Computed values

| Crystal | System | Method | Remark | Result |
|---|---|---|---|---|
| clean rhodium (111) surface | reaction HfCl4 → HfCl4* (between the inhibitors) at a full inhibitor layer of (dimethylamino)trimethylsilane (bound by SiMe3(NMe2) → SiC5H14N* + ½ H2; 2.0 per nm²), surface cell area 0.99 nm² | rev-vdW-DF2//r2SCAN+rVV10 | not checked against measurements; its electronic state is in doubt; r2SCAN+rVV10's magnetism here may be an artefact; the inhibitors move aside, over an unknown barrier | energy of the adsorbed products relative to the separated reactants -1.46 eV |
| clean copper (111) surface | reaction Ru(EtCp)2 → Ru(EtCp)* + EtCp* (Ru(EtCp)2 = bis(ethylcyclopentadienyl)ruthenium) at a full inhibitor layer of (dimethylamino)dimethyl(octyl)silane (bound by SiMe2(nOct)(NMe2) → SiC12H28N* + ½ H2; 1.3 per nm²), cell footprint 1.48 nm², gas pressure set to 10 Pa | transition-state theory on optB88-vdW//r2SCAN+rVV10 | not checked against measurements; a surface atom is drawn up, over an unknown barrier; from a constrained structure, not a true saddle; the final products' energy is unknown; with estimated vibrations | log10 of the net rate per site in s⁻¹ at 150 °C, for this reaction in the absence of competing ones -29.1; log10 of the net rate per site in s⁻¹ at 250 °C, for this reaction in the absence of competing ones -23.6; log10 of the net rate per site in s⁻¹ at 350 °C, for this reaction in the absence of competing ones -19.9 |
| bare W-terminated (0001) surface of WC | reaction Ru(tmm)(CO)3 → Ru(tmm)(CO)2* + CO* (Ru(tmm)(CO)3 = tricarbonyl(trimethylenemethane)ruthenium), surface cell area 0.88 nm² | r2SCAN+rVV10 | this method missed its lab check on barriers; a lower path may exist | apparent barrier (transition state vs. separated reactants) -5.92 eV |
| amorphous HfO<sub>2</sub> surface bearing 6.7 OH groups per nm² | tris(methylcyclopentadienyl)yttrium adsorbed on a full inhibitor layer of butanethiol (bound by BuSH + OH* → C4H9S* + H2O; 3.3 per nm²), less one molecule per cell,, cell footprint 1.19 nm², gas pressure set to 10 Pa | transition-state theory on rev-vdW-DF2//r2SCAN+rVV10 | not checked against measurements; one patch of a glass that a learned potential made; with estimated vibrations | log10 of the equilibrium site occupancy (fraction of sites) by the intact molecule at 250 °C, neglecting reactions -4.1 |